Calculated properties

La2AuGa7 (space group P-4m2)
functional: DFT-r2SCAN
near-Fermi-level density of states (DOS, window half-width ≈ 0.4 eV): 0.269 states/eV per atom

Ag6InSb (space group P-6m2), Cd substituting for Ag (site 1 of 2), 1 in 18
functional: DFT-r2SCAN
near-Fermi-level density of states (DOS, window half-width ≈ 0.4 eV): 0.280 states/eV per atom